DFT results

| Compound | Case | Theory | Remark | Arrhenius activation energy of the reaction from the adsorbed state (400 °C) [eV] | Log10 of the prefactor of the reaction from the adsorbed state in s⁻¹ (400 °C) | Log10 of the rate constant of the reaction from the adsorbed state in s⁻¹ (400 °C) | Log10 of the reverse rate constant in s⁻¹ (400 °C) | Log10 of the reaction probability per collision (400 °C) |
|---|---|---|---|---|---|---|---|---|
| amorphous SiO2 with 4.1 OH per nm² | reaction [C2H2N3]* + MoCl5 → Cl* + [C2H2N3]MoCl4 at a full inhibitor layer of 1,2,4-triazole (bound by triazole + OH* → C2H2N3* + H2O; 3.4 per nm²), 1.45 nm² cell, gas at 10 Pa | transition-state theory on r2SCAN+rVV10 | not checked against measurements; one patch of a glass that a learned potential made; the slab has a lower form; with estimated vibrations | 1.39 | 13.2 | 2.8 | 10.2 | -5.0 |